DFT results

Calculations on tetragonal SrZnBi₂ (I4/mmm, No. 139) with PBEsol (remark: doubtful: it relaxed to a cell whose proportions differ from the given one's by over 8%) yield a density of states within about 0.4 eV of the Fermi energy of 0.263 states/eV per atom.
With r2SCAN, we obtain for Al_{Zn} (site 1 of 4) in orthorhombic CdZn₇O₈ (Amm2, No. 38) (sublattice concentration 1/14) a theoretical maximum bandgap in the neighbourhood of the Fermi energy of 1.060 eV and a theoretical HOMO-LUMO gap of 0.000 eV.
Calculations on Sn_{Cr} in rhombohedral CrGa₂AlO₆ (R3, No. 146) (sublattice concentration 1/4) with PBEsol yield an energy of substitution of 2.99 eV.
With SOGGA, we obtain for Bi_{Te} (site 3 of 4) in triclinic Mg₃Cd₃S₂Te₄ (P1, No. 1) (sublattice concentration 1/12) (remark: doubtful: it includes the strain energy of another functional's geometry) an energy of substitution of 2.05 eV.